Zr5TiPd4 in P4/mmm was studied in DFT (r2SCAN), where its energy width ΔE of the hyperbolic window equals 0.00 eV and its ⟨ε2^inter⟩ (800–2500 nm) equals 54.
ZrRh₂Si₂ in #139 was studied in DFT (r2SCAN), where its energy width ΔE of the hyperbolic window equals 0.00 eV and its ⟨ε2^inter⟩ (800–2500 nm) equals 24.
Within DFT (r2SCAN), Ti₄Nb₃Mo₄ in #12 is found to have an energy width ΔE of the hyperbolic window of 0.00 eV and a ⟨ε2^inter⟩ (800–2500 nm) of 65.
BaY₂Ga₆ in #191 was studied in DFT (r2SCAN), where its energy width ΔE of the hyperbolic window equals 0.00 eV and its ⟨ε2^inter⟩ (800–2500 nm) equals 18.
Within r2SCAN+rVV10, LaSn₂S₄ in #63 is found to have an energy width ΔE of the hyperbolic window of 0.07 eV and a ⟨ε2^inter⟩ (800–2500 nm) of 3.9.
Within DFT (r2SCAN), Ca₃Zn₃In in #12 is found to have an energy width ΔE of the hyperbolic window of 0.00 eV and a ⟨ε2^inter⟩ (800–2500 nm) of 40.
Within DFT (r2SCAN), Sc₄Pt₂AgGa in #166 is found to have an energy width ΔE of the hyperbolic window of 0.00 eV and a ⟨ε2^inter⟩ (800–2500 nm) of 31.
Sc5MgPd4 in P4/mmm was studied in DFT (r2SCAN), where its energy width ΔE of the hyperbolic window equals 0.00 eV and its ⟨ε2^inter⟩ (800–2500 nm) equals 19.